Computed values

4H-SiC (P63mc) with N on 2.78% of the Si sites (1.3×10²¹ cm⁻³), periodic array of neutral dopants, site beside 4 C (quasi-cubic), at the undoped r2SCAN lattice, site symmetry m, no spin-orbit coupling by TASK on r2SCAN geometries (remark: not checked against measurements; another form is close in energy, and other methods may prefer it; the valence band edge is ill-defined) → theoretical mean energy of the lowest minority-spin impurity band in the gap (above the valence band edge) 0.27 eV, theoretical bottom of the lowest minority-spin impurity band in the gap (above the valence band edge) -0.18 eV, theoretical top of the lowest minority-spin impurity band in the gap (above the valence band edge) 0.65 eV, filling of the lowest minority-spin impurity band in the gap 100 %, share on N of the lowest minority-spin impurity band in the gap 17 %, share on N's neighbors of the lowest minority-spin impurity band in the gap 28 %
GaN (space group P63mc) doped with 2.7×10²¹ cm⁻³ Si (6.25% of the N sublattice), periodic array of neutral dopants, at the undoped r2SCAN lattice, no spin-orbit coupling by r²SCAN (remark: not checked against measurements; the valence band edge is ill-defined) → theoretical mean energy of the lowest minority-spin impurity band in the gap (above the valence band edge) 0.21 eV, theoretical bottom of the lowest minority-spin impurity band in the gap (above the valence band edge) -0.40 eV, theoretical top of the lowest minority-spin impurity band in the gap (above the valence band edge) 0.66 eV, filling of the lowest minority-spin impurity band in the gap 100 %, share on Si of the lowest minority-spin impurity band in the gap 21 %, share on Si's neighbors of the lowest minority-spin impurity band in the gap 34 %
4H-SiC (P63mc) doped with indium to 1.0×10²¹ cm⁻³ (2.08% of the carbon sites), periodic array of neutral dopants, site beside 4 Si (hexagonal), at the undoped r2SCAN lattice, site symmetry 3m, no spin-orbit coupling by TASK on r2SCAN geometries (remark: not checked against measurements; another form is close in energy, and other methods may prefer it) → theoretical mean energy of the lowest minority-spin impurity band in the gap (above the valence band edge) 1.41 eV, theoretical bottom of the lowest minority-spin impurity band in the gap (above the valence band edge) 1.36 eV, theoretical top of the lowest minority-spin impurity band in the gap (above the valence band edge) 1.44 eV, filling of the lowest minority-spin impurity band in the gap 100 %, share on In of the lowest minority-spin impurity band in the gap 31 %, share on In's neighbors of the lowest minority-spin impurity band in the gap 26 %
3C polytype of SiC (F-43m) with aluminum substituting for 6.25% of the carbon at a dopant density of 3.0×10²¹ cm⁻³, periodic array of neutral dopants, at the undoped r2SCAN lattice, no spin-orbit coupling by LAK on r2SCAN geometries (remark: not checked against measurements; its carriers are neither clearly free nor bound; the valence band edge is ill-defined) → theoretical mean energy of the lowest minority-spin impurity band in the gap (above the valence band edge) 1.07 eV, theoretical bottom of the lowest minority-spin impurity band in the gap (above the valence band edge) 0.88 eV, theoretical top of the lowest minority-spin impurity band in the gap (above the valence band edge) 1.73 eV, filling of the lowest minority-spin impurity band in the gap 96 %, share on Al of the lowest minority-spin impurity band in the gap 22 %, share on Al's neighbors of the lowest minority-spin impurity band in the gap 34 %